Simulation summary

crystal, space group, system, method, remark, result
K₂AlH₅, "P4/mmm, tetragonal", -, DFT (LDA), -, energy of formation -0.43 eV per atom
HfNbC, "R3m, rhombohedral", -, DFT-PBEsol, -, density of states within about 0.2 eV of the Fermi level 0.646 states/eV per atom; mean Fermi velocity 3.886 10⁵ m/s; shear modulus (Hill average) 50.79 GPa; Young's modulus (Hill average) 139.4 GPa; elastic constant C11 331.5 GPa; elastic constant C12 118.2 GPa
MgCdSTe, "P3m1, trigonal", -0.5% strain applied along the [0001] axis, DFT-PBEsol, without LO-TO splitting, top optical phonon 345 cm⁻¹
InBSb₂, "R3m, rhombohedral", -, r2SCAN+SOC, -, volume 25.1 Å³ per atom